Computed values

crystal, space group, method, field gradient Vzz (Cs) [×10²¹ V/m²], field gradient's asymmetry (Cs), quadrupole coupling size (Cs) [MHz], highest NQR line (Cs) [MHz], field gradient Vzz (Se) [×10²¹ V/m²], field gradient's asymmetry (Se)
Cs2Be3Se4, Ibam, r²SCAN, -7.66, 0.22, 0.635, 0.135, 7.03, 0.96